When the (001) facet of Mg4CdAl3Cr4S16 (P2/m) is calculated with r²SCAN, the specific surface energy is 0.56 J/m^2.
We ran r²SCAN on the (11-20) surface of Sc2Pd3Ga (P-3m1) and found that its specific surface energy is 1.25 J/m^2.
We ran r²SCAN on the La-Mg-Ga compound LaMgGa4 (P6/mmm) and found that its bulk modulus K is 68 GPa.
We ran r²SCAN on Mg3Zn12SiTe16 (I-4m2) and found that its formation energy is -0.56 eV atom⁻¹.
When Ge_Se in magnesium cadmium selenide (Mg4CdSe5) (P3m1) is calculated with the study of a defect (r²SCAN+rVV10, along one configuration coordinate), the defect Huang-Rhys factor S is 138.3.
We ran r²SCAN on a neutral C vacancy in Nb5C4 (I4/m) (C-rich) and found that its E_f is 1.42 eV.
When the (211) facet of zinc-blende BP is calculated with r²SCAN+rVV10 (remark: may be polar), the specific surface energy is 2.67 J/m^2.
We ran r²SCAN on the (210) facet of scandium molybdenum germanide (ScMoGe) (Pnma) and found that its E_vac − E_F is 4.30 eV.
We ran HSE06 on BiO(NO3) (Aem2) and found that its calculated E_g^dir is 4.41 eV.
We ran scattering in proportion to the density of states in r²SCAN with spin-orbit coupling on Ga2GeSe (I-42d) (temperature: 300, doping: 20) and found that its n-type Seebeck coefficient S (n = 10²⁰ cm⁻³, T = 300 K, scattering rate ∝ DOS) is 30 μV K⁻¹ and its Seebeck coefficient at 300 K and a hole concentration of 10²⁰ cm⁻³ (scattering rate proportional to the DOS) is 76 μV K⁻¹.
We ran HSE06 on lithium neodymium oxide (LiNdO2) (P2_1/c) and found that its formation energy is -2.87 eV atom⁻¹.
When Y3Si6N11 (P4bm) is calculated with HSE06, the calculated energy band gap is 4.34 eV.